Computed values

We ran HSE06 on RhLuO3 perovskite and found that its theoretical Eg (direct) is 2.77 eV. Measurements on it find a band gap of 2.2 eV (perovskite, approximate value).

When Ca2ThN2 (space group R-3m) is calculated with r2SCAN+rVV10, the formation energy from the elements is -1.29 eV per atom.

When CuGe2P3 (space group Cc) is calculated with r²SCAN, the magnetic moment per atom is 0.00 μB/atom.

We ran r2SCAN+rVV10 on the (111) surface of Sc2NiGe6 (space group Cmce) (no spin) and found that its electron work function is 4.29 eV.

When AlP2O6NH3F (space group P3) is calculated with r²SCAN, the V/N is 10.0 Å³/atom.

We ran r2SCAN+rVV10 on Be7O6S (space group R3) and found that its V/N is 7.8 Å³/atom.

When Li18CaMg2Hf6Zr6N24 (space group P-3m1) is calculated with HSE06, the theoretical Eg is 2.00 eV.

We ran r²SCAN on Mg4Sr3ON4 (space group R-3m) and found that its ρ is 4.04 g/cc, its ΔE vs. competing phases is 0 meV/atom and its cohesive energy is 4.07 eV per atom.

We ran HSE06 on Ba8O15 (space group C2/m) and found that its magnetic moment per atom is 0.00 μB/atom.

When CaFeMoSb2(PO4)6 (space group R3) is calculated with r2SCAN+U, the ρ is 3.68 g/cc and the ΔE vs. competing phases is 13 meV/atom.

When AuTaWO6 (space group C2221) is calculated with r²SCAN, the V/N is 13.6 Å³/atom.

We ran r²SCAN on MoTaZr6Sr8O24 (space group P-1) (remark: the magnetic order is undecided) and found that its largest site-resolved magnetic moment is 1.57 Bohr magnetons and its Js is 0.06 T.

When Sc2GeN (space group P63/mmc) is calculated with r²SCAN, the ρ is 4.78 g/cc, the ΔE vs. competing phases is 100 meV/atom, the cohesive energy is 5.62 eV per atom and the D(EF) is 0.27 per eV per atom.

We ran r²SCAN on HgMgGeSiAsP3 (space group P1) and found that its magnetic moment per atom is 0.00 μB/atom.

We ran r²SCAN on CaLu2Hf3N6 (space group C2/m) and found that its shear modulus of elasticity is 169 GPa and its elastic modulus is 404 GPa.

We ran r²SCAN on the (0001) facet of Cu6As (space group P63/m) and found that its electron work function is 4.72 eV.